Ti3MnFe2 in P4/mmm
functional: DFT (r2SCAN)
nearest neighbours (Ti–Fe): 2.55 Å
nearest neighbours (Ti–Mn): 2.57 Å

LiI·2H2O in P-1
functional: r2SCAN+rVV10
nearest neighbours (O–H): 0.97 Å
nearest neighbours (Li–O): 2.02 Å
nearest neighbours (H–I): 2.53 Å

Pd5AuSi in P4/mmm
functional: DFT (r2SCAN)
nearest neighbours (Pd–Si): 2.42 Å
nearest neighbours (Pd–Au): 2.79 Å

CaFe2O4-type SrIn2O4
functional: DFT (r2SCAN)
nearest neighbours (In–O): 2.15 Å
nearest neighbours (Sr–O): 2.54 Å

Te3SeO8 in P-1
functional: r2SCAN+rVV10
nearest neighbours (Se–O): 1.70 Å
nearest neighbours (Te–O): 1.90 Å

SrCoSi in P4/nmm
functional: r2SCAN+rVV10
nearest neighbours (Co–Si): 2.24 Å
nearest neighbours (Sr–Si): 3.17 Å

SrSb2 in P2_1/m
functional: r2SCAN+rVV10
nearest neighbours (Sb–Sb): 2.90 Å
nearest neighbours (Sr–Sb): 3.39 Å

VSe in P6_3/mmc
functional: DFT (r2SCAN)
nearest neighbours (V–Se): 2.64 Å

MgAl2Te4 in R-3m
functional: r2SCAN+rVV10
nearest neighbours (Al–Te): 2.52 Å
nearest neighbours (Mg–Te): 2.89 Å

Ba6Se5S in C2/m
functional: r2SCAN+rVV10
nearest neighbours (Ba–S): 3.24 Å
nearest neighbours (Ba–Se): 3.28 Å

ZrNiSb in Pnma
functional: DFT (r2SCAN)
nearest neighbours (Ni–Sb): 2.50 Å
nearest neighbours (Zr–Ni): 2.92 Å

YO(NO3) in Aem2
functional: r2SCAN+rVV10
nearest neighbours (N–O): 1.19 Å
nearest neighbours (Y–O): 2.22 Å

β-NaFeO2-type MgSiN2
functional: DFT (r2SCAN)
nearest neighbours (Si–N): 1.73 Å
nearest neighbours (Mg–N): 2.07 Å

rhombohedral Cr2S3 in R-3
functional: DFT (r2SCAN)
nearest neighbours (Cr–S): 2.39 Å

Gd2Zr2O7 in Fd-3m
functional: DFT (r2SCAN)
nearest neighbours (Zr–O): 2.09 Å
nearest neighbours (Gd–O): 2.29 Å

Hf6C4As in Cmcm
functional: DFT (r2SCAN)
nearest neighbours (Hf–C): 2.21 Å
nearest neighbours (Hf–As): 2.65 Å

ScHBrCl in P6_3mc
functional: r2SCAN+rVV10
nearest neighbours (Sc–H): 2.04 Å
nearest neighbours (Sc–Cl): 2.64 Å
nearest neighbours (H–Br): 2.74 Å

NbOF3 in Aem2
functional: r2SCAN+rVV10
nearest neighbours (Nb–O): 1.82 Å
nearest neighbours (Nb–F): 1.87 Å

barium monoferrite (BaFe2S4) in I4/m
functional: DFT (r2SCAN)
nearest neighbours (Fe–S): 2.22 Å
nearest neighbours (Ba–S): 3.31 Å

Nd2GeO5 in P2_1/c
functional: DFT (r2SCAN)
nearest neighbours (Ge–O): 1.71 Å
nearest neighbours (Nd–O): 2.35 Å

Zr3NbS8 in R-3m
functional: r2SCAN+rVV10
nearest neighbours (Nb–S): 2.50 Å
nearest neighbours (Zr–S): 2.55 Å

MnSe2O5 in C2/c
functional: r2SCAN+U
nearest neighbours (Se–O): 1.66 Å
nearest neighbours (Mn–O): 2.16 Å

VW3 in Fm-3m
functional: DFT (r2SCAN)
nearest neighbours (V–W): 2.70 Å
nearest neighbours (W–W): 2.70 Å

Sr4PdO6 in R-3c
functional: DFT (r2SCAN)
nearest neighbours (Pd–O): 2.06 Å
nearest neighbours (Sr–O): 2.46 Å